{"compound": "W2MoN3", "space_group": "P-6m2", "method": "GGA-PBEsol", "DOS near E_F (about ±0.2 eV) [states/eV per atom]": 0.524, "VRH shear modulus G [GPa]": 171.9, "Young's modulus E in the Hill approximation [GPa]": 448.9, "single-crystal elastic constant C11 [GPa]": 674.9, "single-crystal elastic constant C12 [GPa]": 197.4, "single-crystal elastic constant C13 [GPa]": 251.3}
{"compound": "In6WO12", "space_group": "R-3", "system": "-1% uniaxial strain along [11-20]", "method": "GGA-PBEsol", "strain energy [meV/atom]": 0.668, "uniaxial tensile stress (negative in compression) [GPa]": -1.530}
{"compound": "wurtzite AlSb", "space_group": "P63mc", "system": "+0.5% biaxial strain in the (11-20) plane", "method": "HSE06@PBE", "computed minimum direct band gap [eV]": 1.568, "experiment": "unstrained AlSb (F-43m): smallest direct gap 2.21 eV (298 K)"}
{"compound": "iron(II) sulfide (FeS)", "space_group": "P63/mmc", "method": "GGA-PBE", "heat of formation [eV per atom]": -0.25, "experiment": "FeS (α, iron-rich pyrrhotite): formation enthalpy -100 kJ/mol, or -0.5182 eV/atom"}
{"compound": "SrCaNb2O6", "space_group": "P4/mmm", "method": "GGA-PBEsol", "atomic volume [Å³/atom]": 12.8}
{"compound": "demicheleite-(Br) (BiSBr)", "space_group": "Pnma", "system": "+3.6% uniaxial strain along [010]", "method": "HSE06@PBE", "computed band gap E_g [eV]": 2.47, "experiment": "unstrained BiSBr (SbSI type, Pnma): band gap 1.88 eV"}
{"compound": "Cs2Sn2Cl3Br3", "space_group": "P4mm", "system": "+0.8% uniaxial strain along [100]", "method": "GGA-PBE", "strain energy [meV/atom]": 0.271, "uniaxial tensile stress (negative in compression) [GPa]": 0.331}
{"compound": "Co2Pt5RuSi8", "space_group": "Cm", "method": "GGA-PBEsol", "mean bond length between the Ru site and its 10 nearest neighbours [Å]": 2.587}
{"compound": "Hf3TiO8", "space_group": "Cmmm", "method": "GW (G0W0@PBE)", "computed band gap E_g [eV]": 3.22}
{"compound": "magnesium titanate (MgTiO3)", "space_group": "C2/c", "method": "GGA-PBE", "lowest Γ-point phonon frequency excluding acoustic modes (imaginary reported as negative) [cm^-1]": 75.57}
{"compound": "CaMnF4", "space_group": "I4/mcm", "system": "-1.2% biaxial strain in the (001) plane", "method": "SevenNet-l3i5 (machine-learned potential)", "atomic volume [Å³/atom]": 13.1}
{"compound": "Rb2NaBiF6", "space_group": "P4/mmm", "method": "PET-MAD-S 1.6 (machine-learned potential)", "VRH shear modulus G [GPa]": 18.90, "Young's modulus E in the Hill approximation [GPa]": 48.61, "single-crystal elastic constant C11 [GPa]": 121.0, "single-crystal elastic constant C12 [GPa]": 16.17, "single-crystal elastic constant C13 [GPa]": 12.60, "single-crystal elastic constant C33 [GPa]": 48.05}
{"compound": "GaBNP", "space_group": "P3m1", "system": "at 1.5 GPa", "method": "LDA", "atomic volume [Å³/atom]": 12.4}
{"compound": "Zr2Ni3Si4", "space_group": "Cmce", "method": "GGA-PBE", "heat of formation [eV per atom]": -0.80}
{"compound": "GaAlN2", "space_group": "P3m1", "system": "-2.25% uniaxial strain along [0001], other dimensions held", "method": "GGA-PBE", "mean NN distance [Å]": 1.907, "shortest N nearest-neighbour distance [Å]": 1.887, "longest center-to-vertex distance in the N coordination polyhedron [Å]": 1.961}
{"compound": "SnSeTe", "system": "sheet, on the lattice of MoSeTe", "method": "LDA", "mean NN distance [Å]": 2.937, "vertical height h between the lowest and highest atoms [Å]": 4.971, "mean bond length between the Sn site and its 6 nearest neighbours [Å]": 3.043}